Computed values

compound; space group; method; energy of formation [eV/atom]; expt.
CuIn3Se5; P1, triclinic; DFT-r2SCAN; -0.6; -
Ca3IrO6; R-3, rhombohedral; DFT-r2SCAN; -2.4; -
ScAg2In4; P4/mmm, tetragonal; DFT-r2SCAN; -0.2; -
LuNi2O4; Fd-3m, cubic; DFT-r2SCAN; -2.0; -
RbSrTaS4; Pnma, orthorhombic; r²SCAN+rVV10; -1.7; -
Cu2ZnGeSe2S2; Pmn21, orthorhombic; r²SCANh; -0.5; -
VCo; Fd-3m, cubic; DFT-r2SCAN; 0.0; -
Sc8N5; R-3m, rhombohedral; DFT-r2SCAN; -1.7; -
dolomite-type MgCd(CO3)2; R-3, rhombohedral; r²SCAN+rVV10; -1.9; -
CdZnSeS; R3m; HSE06+D3; -0.8; -
Ag2ZnBr2Cl2; C2, monoclinic; r²SCAN+rVV10; -0.8; -
NbSe5; Cmcm, orthorhombic; rev-vdW-DF2; -0.4; -
Os2TaAl; Fm-3m; DFT-r2SCAN; -0.7; -
Ni5Zn2Sn; I4/mmm, tetragonal; DFT-r2SCAN; -0.2; -
Sr3LaMn2O8; Amm2, orthorhombic; DFT-r2SCAN; -2.9; -
half-Heusler NiZnSb; -; DFT-PBEsol; -0.2; -
perovskite LaLuO3; -; r²SCANh; -3.8; -
LaSb3O9; Cmcm; r²SCAN+D4; -2.1; -
beta-Li2TiO3; C2/c, monoclinic; DFT-HSE06; -2.8; formation enthalpy = -1670.7 kJ/mol (298.15 K)
HfTe5; Cmcm; r²SCAN+rVV10; -0.5; -
Pd8Sn2Ge; P4/mmm, tetragonal; DFT-r2SCAN; -0.5; -
ScInS3; Cmc21, orthorhombic; optB86b-vdW; -1.3; -
ZnInAlTe4; P2/m, monoclinic; r²SCAN+rVV10; -0.5; -
Pt5InP; P4/mmm, tetragonal; DFT-r2SCAN; -0.5; -
WTeS; P-3m1, trigonal; r²SCAN+rVV10; -0.4; -
BaZnF4; Cmc21; r²SCAN+rVV10; -3.5; -
Sc2Ni2Sn; P4/mbm, tetragonal; DFT-r2SCAN; -0.6; -
FeCo10B3; Fm-3m, cubic; DFT-r2SCAN; -0.1; -
thortveitite-type Cd2As2O7; -; DFT-r2SCAN; -1.4; -
Zr6Ru7Al16; Fm-3m, cubic; DFT-r2SCAN; -0.7; -
Mn3Ni7Ge2; I4/mmm; DFT-r2SCAN; -0.3; -
Au2AsP2; C2/m, monoclinic; DFT-r2SCAN; -0.2; -